Relaxed structures from a DFT study of these cases:
- a layer of atomic F on the Si-terminated TaSi2(10-12) surface; 4.9 F atoms/nm²
- subsurface interstitial F under the Si-terminated TaSi2(10-12) surface
- inward diffusion of F at the Si-terminated TaSi2(10-12) surface
- outward diffusion of F at the Si-terminated TaSi2(10-12) surface
- the transition state for diffusion of F into the Si-terminated TaSi2(10-12) surface

They can include metastable forms, forms that only their symmetry keeps from distorting, and reference structures, such as a clean host or a free molecule. Many lattices were held, and may come from another functional. Learned potentials proposed many of the starting structures, and made any amorphous part.

A slab (5 F, 52 Si and 24 Ta atoms), relaxed in rev-vdW-DF2 with the first 24 atoms held:
81
Lattice="9.6002 0 0 0 10.607 0 0 0 23.9" pbc="T T F"
Si 1.147 6.573 5.538
Si 5.947 6.573 5.538
Si 3.547 10.157 5.5
Si 8.347 10.157 5.5
Si 2.4 2.47 5.988
Si 7.2 2.47 5.988
Si 3.654 5.536 6.361
Si 8.454 5.536 6.361
Ta 1.2 9.047 6.38
Ta 6 9.047 6.38
Ta 0 1.433 6.81
Ta 4.8 1.433 6.81
Ta 1.2 4.425 7.24
Ta 6 4.425 7.24
Si 3.654 7.937 7.259
Si 8.454 7.937 7.259
Si 2.4 0.395 7.632
Si 7.2 0.395 7.632
Si 3.547 3.315 8.12
Si 8.347 3.315 8.12
Si 1.147 6.899 8.082
Si 5.947 6.899 8.082
Si 0 9.819 8.569
Si 4.8 9.819 8.569
Si 1.259 2.27 8.927
Si 6.046 2.266 8.913
Ta 3.586 5.792 8.986
Ta 8.378 5.793 8.99
Ta 2.4 8.775 9.406
Ta 7.2 8.758 9.401
Ta 3.592 1.172 9.829
Ta 8.402 1.16 9.815
Si 1.234 4.678 9.823
Si 6.039 4.66 9.838
Si 0.005 7.75 10.233
Si 4.812 7.752 10.236
Si 1.137 0.056 10.703
Si 5.957 0.065 10.655
Si 8.323 3.634 10.691
Si 3.53 3.662 10.695
Si 2.382 6.584 11.167
Si 7.17 6.598 11.185
Ta 5.991 2.554 11.534
Ta 1.167 2.54 11.557
Si 3.637 9.633 11.557
Si 8.423 9.631 11.556
Ta 9.58 5.535 11.973
Ta 4.791 5.554 12.007
Si 8.364 1.356 12.412
Si 3.557 1.457 12.387
Ta 1.195 8.534 12.444
Ta 5.982 8.594 12.454
Si 2.354 4.524 12.793
Si 7.182 4.495 12.8
Si 1.13 0.362 13.255
Si 3.509 7.423 13.281
Si 8.378 7.388 13.288
F 5.647 0.198 13.46
Si 4.764 3.212 13.774
Si 9.513 3.23 13.802
Ta 8.439 9.813 14.14
Ta 3.687 9.867 14.165
Si 1.239 6.432 14.31
Si 6.061 6.374 14.299
Ta 7.054 2.092 14.454
Ta 2.347 2.286 14.501
Ta 8.444 5.241 14.921
Ta 3.676 5.28 14.871
Si 6.133 8.723 15.089
Si 1.135 8.859 15.091
Si 0.023 1.193 15.301
Si 6.163 4.255 15.612
Si 1.357 4.391 15.616
Si 4.595 1.461 15.669
Si 8.565 7.668 15.727
Si 3.974 7.747 15.829
Si 2.464 0.301 16.161
F 0.093 4.516 16.787
F 4.92 4.535 16.778
F 3.821 8.016 17.439
F 2.255 0.047 17.748

A slab (5 F, 52 Si and 24 Ta atoms), relaxed in rev-vdW-DF2 with the first 24 atoms held:
81
Lattice="9.6002 0 0 0 10.607 0 0 0 23.9" pbc="T T F"
Si 1.147 6.573 5.538
Si 5.947 6.573 5.538
Si 3.547 10.157 5.5
Si 8.347 10.157 5.5
Si 2.4 2.47 5.988
Si 7.2 2.47 5.988
Si 3.654 5.536 6.361
Si 8.454 5.536 6.361
Ta 1.2 9.047 6.38
Ta 6 9.047 6.38
Ta 0 1.433 6.81
Ta 4.8 1.433 6.81
Ta 1.2 4.425 7.24
Ta 6 4.425 7.24
Si 3.654 7.937 7.259
Si 8.454 7.937 7.259
Si 2.4 0.395 7.632
Si 7.2 0.395 7.632
Si 3.547 3.315 8.12
Si 8.347 3.315 8.12
Si 1.147 6.899 8.082
Si 5.947 6.899 8.082
Si 0 9.819 8.569
Si 4.8 9.819 8.569
Si 1.253 2.28 8.935
Si 6.068 2.322 8.92
Ta 3.593 5.795 8.989
Ta 8.384 5.796 8.997
Ta 2.407 8.774 9.42
Ta 7.197 8.76 9.424
Ta 3.613 1.174 9.848
Ta 8.425 1.181 9.817
Si 1.249 4.687 9.833
Si 6.059 4.684 9.843
Si 9.598 7.763 10.215
Si 4.825 7.787 10.266
Si 6.015 0.165 10.391
Si 1.137 0.057 10.726
Si 3.548 3.66 10.687
Si 8.345 3.658 10.683
Si 2.391 6.579 11.167
Si 7.165 6.627 11.186
Ta 1.212 2.541 11.577
Ta 6.021 2.579 11.598
Si 3.612 9.623 11.607
Si 8.466 9.642 11.575
Ta 4.803 5.553 11.981
Ta 9.585 5.567 11.983
F 6.009 0.365 12.158
Si 3.577 1.436 12.417
Si 8.482 1.437 12.443
Ta 1.197 8.513 12.394
Ta 5.919 8.526 12.594
Si 2.395 4.522 12.803
Si 7.226 4.497 12.798
Si 3.504 7.378 13.308
Si 8.361 7.457 13.272
Si 1.185 0.334 13.366
Si 9.597 3.263 13.82
Si 4.852 3.221 13.866
Si 6.068 6.294 14.17
Ta 3.565 9.82 14.18
Ta 8.481 9.886 14.188
Si 1.198 6.403 14.272
Ta 2.4 2.296 14.484
Ta 7.265 2.216 14.554
Si 6.072 10.474 14.61
Ta 3.665 5.295 14.925
Ta 8.457 5.288 14.937
Si 1.136 8.778 15.022
Si 0.13 1.302 15.374
Si 5.404 8.198 15.456
Si 4.582 1.353 15.577
Si 1.359 4.369 15.625
Si 6.201 4.285 15.666
Si 8.014 7.724 15.679
Si 3.063 7.643 16.031
F 0.118 4.57 16.806
F 4.898 4.594 16.768
F 4.793 1.452 17.2
F 2.915 8.019 17.621

A slab (5 F, 52 Si and 24 Ta atoms), relaxed in rev-vdW-DF2 with the first 24 atoms held:
81
Lattice="9.6002 0 0 0 10.607 0 0 0 23.9" pbc="T T F"
Si 1.147 6.573 5.538
Si 5.947 6.573 5.538
Si 3.547 10.157 5.5
Si 8.347 10.157 5.5
Si 2.4 2.47 5.988
Si 7.2 2.47 5.988
Si 3.654 5.536 6.361
Si 8.454 5.536 6.361
Ta 1.2 9.047 6.38
Ta 6 9.047 6.38
Ta 0 1.433 6.81
Ta 4.8 1.433 6.81
Ta 1.2 4.425 7.24
Ta 6 4.425 7.24
Si 3.654 7.937 7.259
Si 8.454 7.937 7.259
Si 2.4 0.395 7.632
Si 7.2 0.395 7.632
Si 3.547 3.315 8.12
Si 8.347 3.315 8.12
Si 1.147 6.899 8.082
Si 5.947 6.899 8.082
Si 0 9.819 8.569
Si 4.8 9.819 8.569
Si 1.259 2.267 8.93
Si 6.049 2.282 8.929
Ta 3.585 5.783 8.985
Ta 8.379 5.791 8.981
Ta 2.404 8.784 9.425
Ta 7.2 8.761 9.418
Ta 8.397 1.163 9.831
Si 1.241 4.672 9.832
Si 6.039 4.66 9.835
Ta 3.597 1.168 9.859
Si 0.006 7.743 10.209
Si 4.794 7.734 10.21
Si 5.944 0.094 10.535
Si 1.148 0.067 10.717
Si 3.551 3.639 10.703
Si 8.342 3.655 10.689
Si 2.382 6.574 11.161
Si 7.175 6.577 11.154
Si 8.553 9.641 11.503
Ta 1.206 2.536 11.564
Ta 6.008 2.562 11.564
Si 3.652 9.646 11.627
Ta 4.787 5.546 11.988
Ta 9.583 5.577 11.978
Si 8.454 1.52 12.439
Ta 1.194 8.517 12.4
Ta 5.933 8.461 12.409
Si 3.659 1.398 12.505
Si 2.381 4.516 12.784
Si 7.183 4.53 12.803
F 6.417 10.474 12.893
Si 3.507 7.412 13.285
Si 8.34 7.463 13.254
Si 1.124 0.331 13.374
Si 9.593 3.34 13.788
Si 4.827 3.185 13.876
Ta 8.261 9.95 14.112
Si 6.02 6.335 14.237
Ta 3.499 9.829 14.238
Si 1.216 6.426 14.26
Ta 2.32 2.316 14.493
Ta 7.306 2.381 14.588
Si 5.761 0.42 14.755
Ta 3.632 5.277 14.88
Ta 8.445 5.346 14.925
Si 5.915 8.632 15.106
Si 1.146 8.854 15.053
Si 0.02 1.337 15.352
Si 1.328 4.393 15.627
Si 6.152 4.354 15.69
Si 8.468 7.809 15.682
Si 3.727 7.695 15.898
Si 4.003 1.31 16.052
F 4.851 4.588 16.793
F 0.102 4.651 16.807
F 3.615 8.04 17.498
F 4.249 1.279 17.658

A slab (5 F, 52 Si and 24 Ta atoms), relaxed in rev-vdW-DF2 with the first 24 atoms held:
81
Lattice="9.6002 0 0 0 10.607 0 0 0 23.9" pbc="T T F"
Si 1.147 6.573 5.538
Si 5.947 6.573 5.538
Si 3.547 10.157 5.5
Si 8.347 10.157 5.5
Si 2.4 2.47 5.988
Si 7.2 2.47 5.988
Si 3.654 5.536 6.361
Si 8.454 5.536 6.361
Ta 1.2 9.047 6.38
Ta 6 9.047 6.38
Ta 0 1.433 6.81
Ta 4.8 1.433 6.81
Ta 1.2 4.425 7.24
Ta 6 4.425 7.24
Si 3.654 7.937 7.259
Si 8.454 7.937 7.259
Si 2.4 0.395 7.632
Si 7.2 0.395 7.632
Si 3.547 3.315 8.12
Si 8.347 3.315 8.12
Si 1.147 6.899 8.082
Si 5.947 6.899 8.082
Si 0 9.819 8.569
Si 4.8 9.819 8.569
Si 1.258 2.266 8.926
Si 6.045 2.262 8.922
Ta 3.592 5.792 8.99
Ta 8.382 5.789 8.987
Ta 2.398 8.772 9.422
Ta 7.193 8.767 9.397
Ta 3.588 1.166 9.824
Ta 8.399 1.159 9.804
Si 1.24 4.67 9.829
Si 6.046 4.655 9.837
Si 9.587 7.742 10.213
Si 4.821 7.757 10.255
Si 1.139 0.054 10.715
Si 5.943 0.072 10.666
Si 3.556 3.644 10.699
Si 8.333 3.644 10.69
Si 2.388 6.57 11.167
Si 7.157 6.605 11.178
Ta 6.006 2.56 11.54
Si 8.465 9.637 11.518
Ta 1.214 2.524 11.567
Si 3.649 9.646 11.594
Ta 4.792 5.556 11.982
Ta 9.578 5.552 11.973
Si 3.645 1.391 12.401
Si 8.462 1.449 12.366
Ta 1.186 8.506 12.392
Ta 5.96 8.597 12.501
Si 2.381 4.498 12.785
Si 7.175 4.527 12.792
Si 3.511 7.383 13.289
Si 8.322 7.418 13.276
F 6.32 0.14 13.424
Si 1.097 0.3 13.357
Si 4.809 3.177 13.841
Si 9.541 3.235 13.797
Ta 8.272 9.888 14.099
Ta 3.482 9.817 14.171
Si 1.204 6.392 14.257
Si 6.045 6.378 14.303
Ta 2.36 2.225 14.44
Ta 7.164 2.062 14.49
Ta 3.658 5.245 14.885
Ta 8.45 5.271 14.917
Si 1.223 8.808 15.047
Si 5.748 8.683 15.203
Si 0.031 1.28 15.381
Si 4.652 1.282 15.602
Si 1.352 4.336 15.589
Si 6.188 4.271 15.606
Si 8.635 7.746 15.672
Si 3.595 7.676 15.907
Si 6.674 0.039 16.266
F 0.092 4.513 16.76
F 4.935 4.538 16.756
F 4.277 1.825 17.113
F 3.421 8.035 17.499

A slab (5 F, 52 Si and 24 Ta atoms), relaxed in rev-vdW-DF2 with the first 24 atoms held:
81
Lattice="9.6002 0 0 0 10.607 0 0 0 23.9" pbc="T T F"
Si 1.147 6.573 5.538
Si 5.947 6.573 5.538
Si 3.547 10.157 5.5
Si 8.347 10.157 5.5
Si 2.4 2.47 5.988
Si 7.2 2.47 5.988
Si 3.654 5.536 6.361
Si 8.454 5.536 6.361
Ta 1.2 9.047 6.38
Ta 6 9.047 6.38
Ta 0 1.433 6.81
Ta 4.8 1.433 6.81
Ta 1.2 4.425 7.24
Ta 6 4.425 7.24
Si 3.654 7.937 7.259
Si 8.454 7.937 7.259
Si 2.4 0.395 7.632
Si 7.2 0.395 7.632
Si 3.547 3.315 8.12
Si 8.347 3.315 8.12
Si 1.147 6.899 8.082
Si 5.947 6.899 8.082
Si 0 9.819 8.569
Si 4.8 9.819 8.569
Si 1.251 2.264 8.935
Si 6.043 2.259 8.935
Ta 3.584 5.785 8.983
Ta 8.385 5.788 8.977
Ta 2.39 8.774 9.4
Ta 7.191 8.768 9.405
Ta 3.6 1.164 9.837
Ta 8.396 1.163 9.827
Si 1.241 4.673 9.822
Si 6.034 4.663 9.828
Si 4.791 7.752 10.201
Si 9.595 7.752 10.226
Si 1.141 0.062 10.688
Si 5.947 0.063 10.733
Si 3.533 3.646 10.693
Si 8.34 3.64 10.697
Si 2.372 6.593 11.149
Si 7.177 6.57 11.148
Si 3.652 9.628 11.541
Si 8.448 9.649 11.531
Ta 1.188 2.543 11.585
Ta 6.003 2.55 11.563
Ta 4.787 5.538 11.991
Ta 9.586 5.554 11.954
Si 8.39 1.442 12.433
Ta 1.183 8.541 12.445
Ta 5.994 8.519 12.366
Si 3.704 1.406 12.453
Si 2.36 4.54 12.772
Si 7.182 4.528 12.791
Si 1.097 0.378 13.227
Si 3.526 7.44 13.228
Si 8.346 7.408 13.268
Si 5.897 0.365 13.43
Si 4.785 3.242 13.826
Si 9.557 3.281 13.827
Ta 3.535 9.885 14.112
Ta 8.33 9.852 14.083
Si 1.217 6.426 14.25
Si 6.021 6.498 14.254
Ta 2.349 2.287 14.424
Ta 7.195 2.239 14.656
Ta 3.64 5.339 14.862
Ta 8.447 5.304 14.907
Si 5.961 8.964 14.984
Si 1.154 8.901 15.107
Si 0.053 1.142 15.293
Si 1.365 4.381 15.598
Si 6.12 4.458 15.554
Si 8.689 7.74 15.703
Si 3.768 7.783 15.802
Si 2.178 0.331 16.118
F 6.688 1.686 16.436
F 0.105 4.555 16.764
F 4.908 4.61 16.754
F 3.843 8.123 17.404
F 2.321 0.179 17.724
